DFT results

We ran PET-OMat-S (machine-learned potential) on MnCo3 [P4/mmm] and found that its compression modulus is 148 GPa.
When ordered Hg0.5Zn0.5Se0.5Te0.5 [R3m, No. 160] is calculated with Stillinger-Weber (force field), the compression modulus is 56 GPa.
When Co [Fm-3m] is calculated with DFT-PBEsol, the compression modulus is 232 GPa. As measured, it has a bulk modulus of 187 GPa (fcc).
We ran MACE-MPA-0 (machine-learned potential) on KYCdN2 [P-4m2, No. 115] and found that its compression modulus is 45 GPa.
When Zr3Ta3Al2C4 [P-3m1, No. 164] is calculated with PET-MAD-S 1.6 (machine-learned potential), the compression modulus is 157 GPa.
We ran PET-OMAD-S+D3(BJ) (machine-learned potential) on Bi3SbS6 [Cm, No. 8] and found that its compression modulus is 44 GPa.
We ran DFT-PBEsol on CoPt [Pmma, No. 51] and found that its compression modulus is 245 GPa.
We ran PET-OMAD-S (machine-learned potential) on HfNb2C3 [C2/m, No. 12] and found that its compression modulus is 261 GPa.
We ran PBEsol+D3(BJ) on ordered Na0.75Li0.25H [Pm-3m, No. 221] and found that its compression modulus is 30 GPa.
We ran MACE-MPA-0 (machine-learned potential) on ordered Al0.5In0.5GaZnO4 [Pm, No. 6] and found that its compression modulus is 160 GPa.
We ran PET-OMat-S+D3(BJ) (machine-learned potential) on Ca3NSb [Pm-3m] and found that its compression modulus is 63 GPa.
When Ca4Te3Se [Pm-3m] is calculated with PET-MAD-S 1.6 (machine-learned potential), the compression modulus is 42 GPa.
We ran PET-OMAD-S (machine-learned potential) on LaSn2Pb [P4/mmm, No. 123] and found that its compression modulus is 54 GPa.
We ran DFT-PBE on Ga3BP4 [R3m, No. 160] and found that its compression modulus is 87 GPa.
When Al5In3N4P4 [Cm] is calculated with PET-OMat-S (machine-learned potential), the compression modulus is 102 GPa.
We ran DFT-PBEsol on RuCoNiAl [F-43m] and found that its compression modulus is 217 GPa.